[r2SCAN+rVV10] amorphous SiO2 with 4.1 OH per nm², band of the O-H stretch of hydrogen-bonded OH bonded to Si (the higher in wavenumber of 2 such; 2 modes per cell), 1.5 nm² cell (remark: one small patch, and a learned potential made the glass): mean length of the bonds involved in the stretch = 0.971 Å, interatomic force constant along the bond axis, from the Cartesian Hessian = 45.0 eV/Å², H···O H-bond distance = 1.92 Å
[r2SCAN+rVV10] H:Si(001)-2×1, band of the Ge-H stretch of GeH bonded to Ge and two Si (2 modes per cell) at the reacting site before the step BH3(g) + H* → BH2* + H2(g) (at a surface Ge atom next to Ge), 2.4 nm² cell: mean length of the bonds involved in the stretch = 1.538 Å, interatomic force constant along the bond axis, from the Cartesian Hessian = 15.2 eV/Å²